Calculated properties

Task: estimate the r²SCAN+rVV10 result for the (10-11) face of TlNb6Te3S5 (P-6).
Answer: surface energy σ 0.98 J/m²

Task: estimate the r2SCAN result for the (100) face of Cs4HfO4 (P2_1/c).
Answer: valence band maximum below the vacuum level 2.82 eV

Task: estimate the r2SCAN result for Y2AgAl3 (Cm).
Answer: median-to-maximum ratio of the plasma frequencies along the three principal axes 0.88, solar-weighted absorptance of a planar surface 44 %, T_vis (daylight, 10 nm thick film) 29 %, plasmonic FOM (−Re ε/Im ε) at 633 nm 0.07, spectral reflectance at 633 nm 53 % and difference in %R between polarizations (λ = 633 nm) 12 points

Q: What does r2SCAN give for YMgCd (P-62m)?
A: The magnetic moment is 0.00 μB/atom.